ZrSnS₄ (No. 26) by r2SCAN+D3(BJ) => hole mass (harmonic mean over directions) 0.796 m_e
Ag₃Ga₂ (No. 148), (0001) facet, 10.7 Å film by DFT (PBEsol) => surface energy 0.62 J/m2
ordered Cu₄Si₀.₅Ge₀.₅ (No. 83) by r2SCAN+SOC => formation energy -0.02 eV/atom
Zr₂Nb₂C₃ (No. 166), (112̄0) facet, 8.0 Å film by DFT (PBEsol) => work function 3.33 eV
Pd₅InGe (No. 123), copper incorporated on the palladium sublattice (12-fold site), 1 in 20 by r2SCAN+SOC (remark: doubtful: it includes the strain energy of another functional's geometry) => substitution energy 0.37 eV
WMoSe2Te2 (C2/m) by vdW-DF2 => mean electron effective mass 0.76 m_e
CaZnIn5 (P4/mmm), Pb substituting for In (12-fold site), 1 in 20 by PET-OMAD-S (machine-learned potential) => substitution energy 0.04 eV
BaPdNiO₄ (No. 74), strontium incorporated on the barium sublattice, 1 in 4 by PBEsol+SOC => net spin moment of the cell 7.979 μB, largest spin moment on one atom 1.442 μB, largest orbital moment on one atom, in size 0.118 μB
Ag₅Al₇ (No. 6), neutral silver-site vacancy (site 3 of 4), 24-atom cell by r2SCAN+SOC => density of states within about 0.4 eV of the Fermi level 0.287 states/eV per atom
NiIn₆Bi₂ (No. 157) by BEEF-vdW => density of states within about 0.4 eV of the Fermi level 0.467 states/eV per atom
Ca₂Pd₉Bi (No. 123), zinc incorporated on the palladium sublattice (site 1 of 4), 1 in 18 by WC (remark: doubtful: it includes the strain energy of another functional's geometry) => substitution energy -0.22 eV
Nb3Ag2 (I4/mmm), (110) surface, 9.5 Å film by hybrid DFT (HSE06) (remark: doubtful: it includes the strain energy of another functional's geometry) => surface energy 1.76 J/m2
Pt₂In₃ (No. 164), (0001) facet, 11.1 Å film by DFT (LDA) (remark: doubtful) => work function 4.32 eV
PtAl₃ (No. 62), (100) facet, 13.7 Å film by hybrid DFT (HSE06) => density of states within about 0.2 eV of the Fermi level 0.276 states/eV per atom
Ir4Ag3 (Fmmm) by hybrid DFT (HSE06) => density of states within about 0.4 eV of the Fermi level 0.446 states/eV per atom
Cu₂CdGeS₃Te (No. 8), (010) facet, 4.0 Å film by hybrid DFT (HSE06) => computed band gap 2.36 eV